Computed values

- Na₄Cu₂I₅Cl (C2/m): HSE06 mean distance from the Cu site to its 5 nearest neighbours 2.870 Å